orthorhombic Pb₃O₄ (trilead tetraoxide) [Pbam, No. 55], nickel dopant on a lead site (site 1 of 2), 1/12 substitution by hybrid DFT (HSE06) (remark: doubtful: it includes the strain energy of another functional's geometry) → substitution energy 1.62 eV